Calculated properties

When TiPt3S3TeSe4 [Cm] is calculated with vdW-DF, the density of states N(E) averaged over approximately E_F ± 0.4 eV is 0.202 states/eV per atom. We ran PBEsol on LaScZn8Ga4 [C2/m] and found that its density of states N(E) averaged over approximately E_F ± 0.4 eV is 0.310 states/eV per atom and its ΔE_mix vs. Cmmm ScZn4Ga2 and Cmmm LaZn4Ga2 is 13.25 meV/atom. When a tetragonal Cs2RuO2Cl4(1 0 0) slab [I4/mmm, tetragonal] (14.5 Å thick) is calculated with SevenNet-0 (machine-learned potential), the E_surf is 0.06 J m⁻². We ran HSEsol on a monoclinic InAlS2(1 0 0) slab [C2, monoclinic] (20.0 Å thick) and found that its computed E_g^dir is 1.600 eV.